Computed values

Q: What does PBE give for Hf2 O8 Ti1 V1 (Pm)?
A: The magnetic moment is 0.08 μB per atom.

Q: What does PET-OMAD-S (machine-learned potential) give for C1 Ge4 Si3 Sn2 (Imm2)?
A: The shear modulus (Hill average) is 26.62 GPa, the Young's modulus (Hill average) is 71.66 GPa, the Poisson's ratio (Hill average) is 0.346, the Vickers hardness (empirical estimate) is 4.019 GPa, the longitudinal speed of sound in a polycrystal is 4.806 km/s and the transverse speed of sound in a polycrystal is 2.331 km/s.